compound & space group & case & functional & result \\
\hline
ruthenium & P6_3/mmc, #194 & Ta_Ru + O_i defect complex, 96-site supercell, 1.94 Å apart, sharing no host neighbours, O beside 3 Ru & r²SCAN & relaxation volume change ΔV_rel on pairing -0.2 Å^3; largest shift in position of any host atom 0.38 Å; Ta Bader charge 1.52 e; shortest tantalum-ruthenium distance 2.58 Å; off-center displacement of Ta 0.20 Å; O Bader charge -1.05 e \\
rhodium & Fm-3m, #225 & Ti_Rh + N_i defect complex, 108-site supercell, 2.03 Å apart, sharing 4 host neighbours, N beside 5 Rh & r²SCAN & relaxation volume change ΔV_rel on pairing -0.9 Å^3; largest shift in position of any host atom 0.11 Å; Ti Bader charge 1.56 e; shortest titanium-rhodium distance 2.60 Å; off-center displacement of Ti 0.13 Å; N Bader charge -1.01 e \\
copper & Fm-3m, #225 & substitutional Ru-Ti pair (both on Cu sites), 108-site supercell, 2.34 Å apart, on lattice sites 2.53 Å apart, sharing 4 host neighbours & r²SCAN & relaxation volume change ΔV_rel on pairing 0.1 Å^3; largest shift in position of any host atom 0.12 Å; Ru Bader charge -0.41 e; shortest ruthenium-copper distance 2.56 Å; off-center displacement of Ru 0.08 Å; Ti Bader charge 1.37 e \\
molybdenum & Im-3m, #229 & pair of boron and nitrogen interstitials, 108-site supercell, 2.86 Å apart, sharing 2 host neighbours, B beside 6 Mo, N beside 6 Mo & r²SCAN & relaxation volume change ΔV_rel on pairing -0.8 Å^3; largest shift in position of any host atom 0.45 Å; B Bader charge -0.98 e; shortest boron-molybdenum distance 2.00 Å; N Bader charge -1.49 e; shortest nitrogen-molybdenum distance 1.96 Å \\
ruthenium aluminide & Pm-3m, #221 & pair of hydrogen and oxygen interstitials, CsCl type structure, 108-site supercell, 2.30 Å apart, sharing 1 host neighbour, H beside 2 Ru and 2 Al, O beside 2 Al and 2 Ru & r²SCAN & relaxation volume change ΔV_rel on pairing 0.0 Å^3; largest shift in position of any host atom 0.35 Å; H Bader charge -0.47 e; shortest hydrogen-ruthenium distance 1.66 Å; O Bader charge -1.41 e; shortest oxygen-aluminum distance 1.82 Å \\